Simulation summary

fcc Rh asymmetric Σ75 grain boundary (3 -4 0)/(2 -11 10) (52.2°) with interstitial O, site ranked 1 of 164 from the most stable by a learned potential, 0.92 solute atoms per nm² by r2SCAN meta-GGA (remark: not checked against measurements) -> solute segregation energy with respect to the most stable solute site in bulk Rh (negative for attraction) -1.85 eV